[r2SCAN+rVV10] amorphous SiO2 surface model (OH coverage = 4.1 nm⁻²), band of the umbrella of CH3 bonded to O (one mode per cell) at the reacting site after the step O-H* + SiMe3(OMe) → O-SiMe2(OMe)* + CH4, 1.5 nm² supercell (remark: such values missed their lab check in r2SCAN+rVV10; one small patch, and a learned potential made the glass; the product may have lower forms): harmonic wavenumber = 1471 cm-1
[binary-encounter-Bethe (BEB) theory on Hartree-Fock orbitals with an ωB97M-V threshold] gaseous Si(NMe2)(OH), name: (dimethylamido)(hydroxo)silicon (remark: this method missed its lab check): peak total electron-impact ionization cross section = 12.4 Å²
[harmonic transition-state theory on optB88-vdW//rev-vdW-DF2] surface reaction Si3H8(ads) → SiH3SiHSiH3(ads) + H(ads) on Co/Si-terminated CoSi(100) initially covered with CH2CHCH2 at 3.4 per nm², 1.17 nm² surface supercell (remark: the same calculation in rev-vdW-DF2 missed its lab check on clean surfaces' barriers; the layer rearranges into a higher form than its reference, and a lower one may exist; it may split as it lands): log10 of the forward rate constant in s⁻¹ (200 °C) = 7.1, log10 of the forward rate constant in s⁻¹ (300 °C) = 7.9, log10 of the forward rate constant in s⁻¹ (400 °C) = 8.5
[r2SCAN + harmonic transition-state theory] near-interface Si dangling bond (back bonds: 2 Si, 1 O) in a HfO2/SiO2/Si(001) stack, 0.6 Å into the Si from interface 1, the upper (001) face of Si against SiO2, total charge +1, reaction: Si-H → bare Si + H in a nearby bond (remark: one path at one site in one model; the products have a lower arrangement; only H's modes are counted; no tunnelling; the same calculation in HSE06 missed its lab check): kinetic isotope effect on the reverse rate, hydrogen over deuterium (at 125 °C) = 1.9, kinetic isotope effect on the reverse rate, hydrogen over deuterium (at 400 °C) = 1.6
[ωB97M-V//ωB97X-D3(BJ)] gas-phase ligand exchange via proton transfer RhF6 + CH3C(O)OH → Rh(CH3C(O)O)F5 + HF (remark: this method missed its lab check on activation energies): activation enthalpy at 298 K (from separated reactants, quartet path) = -32.1 kJ/mol
[r2SCAN + T-matrix and Boltzmann transport] 3C-carborundum, Br substitutional on C, defect charge +1, carrier-phonon scattering not included (remark: this method missed its lab check on dopants that give free carriers; the defect's scattering is probably a little low; may not be converged in the phonon mesh): lattice thermal conductivity at 300 K (1e17 defects/cm³) = 500 W/(m K), lattice thermal conductivity at 300 K (1e18 defects/cm³) = 472 W/(m K), lattice thermal conductivity at 300 K (1e19 defects/cm³) = 374 W/(m K), lattice thermal conductivity at 300 K (1e20 defects/cm³) = 202 W/(m K)
[HISS] dangling bond on a silicon atom with two Si and one O nearest neighbors, in the vicinity of the SiO2/Si(001) interface, 1.2 Å into the Si from interface 1, total charge +1, reaction: Si-H + H in a bond of the channel → bare Si + H2 (remark: one path at one site in one model; the reactants have a lower arrangement; the same calculation in HSE06 missed its lab check): forward barrier = 1.31 eV, reaction energy (final less initial state) = 0.48 eV
[optB88-vdW//rev-vdW-DF2] scission of Si3H8* into SiH3SiH2* and SiH3* on Si-terminated MoSi2 (112) in its tetragonal form, precovered with 14.5 F atoms per nm², 1.24 nm² surface supercell (remark: not checked against measurements; the surface itself rearranges; the layer rearranges into a lower form than its reference; the layer rearranges into a higher form than its reference, and a lower one may exist; an adsorbed state may be short-lived; the layer has a lower arrangement that the search missed; may include a further rebuilding of the surface): reaction energy (each species adsorbed separately) = 0.59 eV
[PBEsol ΔSCF on r2SCAN+rVV10 geometries] hydroxylated bixbyite In2O3(111), with 3.4 bridging OH per nm², Si atom (in C3H9Si; bonded to 3 C, and to O of the surface) of reacted SiMe3Cl (split into C3H9Si (on O) and Cl (on In)), coverage 0.56 per nm² (remark: not checked against measurements; other products may be lower): core-level Si 2p3/2 binding-energy shift (relative to Si bonded to 3 C and Cl in gaseous SiMe3Cl) = -2.63 eV
[r2SCAN + Kubo-Greenwood on PBEsol geometries] iridium (space group Fm-3m), random substitution of iridium by sulfur, 5.8 defects per 100 lattice sites, static lattice, directionally averaged (remark: not fully relaxed): residual resistivity = 28.6 μΩ cm, residual resistivity per defect concentration = 5.0 μΩ cm per % of sites
[DFT-r2SCAN] amorphous indium gallium zinc oxide with an atomic ratio of In:Ga:Zn = 3:1:1, In atom (bonded to 5 O and 1 H; to 5 O without the defect; 2.08 Å from the defect) at an O vacancy holding two H (charge 0; as two H on metals; the missing O was bonded to 3 In and 1 Zn; nearest metals In at 2.1 Å, In at 2.1 Å, Zn at 2.3 Å, In at 2.5 Å and Zn at 2.9 Å) (remark: not checked against measurements; a learned potential made the glass; with the core hole its sign may differ): initial-state In 1s binding-energy shift (relative to its element's mean in the defect-free film) = 0.41 eV, initial-state In 1s binding-energy shift (relative to the same atom without the defect) = 0.10 eV
[HISS] germanium, substitutional Ga paired with substitutional Ga, total magnetic moment 1 μB for q = -1 and 0 μB for q = -2 (remark: the pair isn't bound at some charges; such values missed their lab check): effective phonon energy (charge -1, along the -1/-2 configuration coordinate) = 17 meV, relaxation energy (charge -2, from the geometry of charge -1) = 0.22 eV, Huang Rhys factor (charge -2, from the geometry of charge -1) = 9.9, effective phonon energy (charge -2, along the -1/-2 configuration coordinate) = 23 meV, emission width at 0 K (electron capture at charge -1) = 0.17 eV